Simulation summary

formula; case; theory; remark; log10(equilibrium coverage) of the molecularly adsorbed species at 250 °C, as a fraction of sites and with reactions neglected
amorphous SiO2 with 4.1 OH per nm²; dicarbonyl(cyclopentadienyl)cobalt adsorbed, 1.45 nm² cell, gas at 10 Pa; transition-state theory on r²SCAN+rVV10; "not checked against measurements; one patch of a glass that a learned potential made; the slab has a lower form"; -4.9